First-principles data

When the Mg5V6O10F2 (001) surface (P4/mmm) is calculated with r2SCAN+U, the E_vac − E_F is 2.71 eV. We ran DFT (r2SCAN) on Mo2Ga2C (P63/mmc) and found that its net magnetization is 0.00 μB/atom.